First-principles data

Formula  Symmetry  Theory  Result
Sr2Cu3AgGe4  P-4m2  DFT (r2SCAN)  dip position in the reflection spectrum 440 nm; minimum reflectance of the dip 24 %
ZrTi2PdN  P4/mmm  DFT (r2SCAN)  ΔHf -1.07 eV atom⁻¹
Fe4CoGa  P4/mmm  DFT (r2SCAN)  absorption cross section per unit volume of a small sphere in water from 400 to 700 nm 15 μm²/μm³; absorption cross section per unit volume of a small sphere in water from 700 to 1350 nm 5.5 μm²/μm³
KLi2BO3  Pnma  DFT (r2SCAN)  ∂Eg/∂p 105 meV/GPa; calculated dE_g/d ln V -5.32 eV; calculated aV (lowest direct gap) -5.31 eV; bulk modulus (K) 50.7 GPa